Computed values

When SiO2 (silica) [I41/amd, tetragonal] is calculated with DFT-PBE, the E − E(P41212) is 113.3 meV/atom.